RPBE run on H2(ads) on clean Ni(111), coverage 1.20 per nm², intact (remark: partly dissociated, with a bond stretched by over 18%; at best metastable, as a reacted form is lower in r2SCAN+rVV10) finished: shortest H_ads–Ni_surf bond distance = 1.61 Å